Simulation summary

Within DFT (r2SCAN), CdMg$_3$ZnO$_5$ in P1 is found to have a mean distance from Mg to its 4 nearest neighbours of 1.970 Å.